Simulation summary

| Compound | Case | Method | Remark | Intrinsic coercive field from the path's steepest slope (forward) [MV/cm] | Intrinsic coercive field from the path's steepest slope (backward) [MV/cm] |
|---|---|---|---|---|---|
| polar Pca2₁ ZrO2 with cation-site fractions of 6.25% Y and 6.25% Ta | stress-free boundary conditions, one quasirandom Zr28Y2Ta2O64 simulation cell, whole-cell polarization switching that swaps polar and spacer layers | r²SCAN | the same calculation in r2SCAN+rVV10 missed its lab check; another path to the same state is lower; real films switch at far lower fields | 10.2 | 11.2 |